Computed values

r2SCAN predicts that CaPdGe (Pnma) has a calculated band gap of 0.0 eV.